Crystal	System	Theory	Remark	Harmonic wavenumber [cm-1]
OH-terminated α-cristobalite SiO₂(101) with 4.9 single Si-OH groups per nm²	band of the Sn-O stretch of OH bonded to Sn (the lower in wavenumber of 2 such; one mode per cell) at the reacting site before the step Sn-O-H* + HfCl4 → Sn-O-HfCl3* + HCl (earlier: SnCl4 binds at O-H and loses Cl as HCl, then H2O replaces the grafted group's Cl with OH, releasing HCl (three times)), 1.6 nm² per periodic cell	r2SCAN+rVV10	such values missed their lab check in r2SCAN+rVV10	551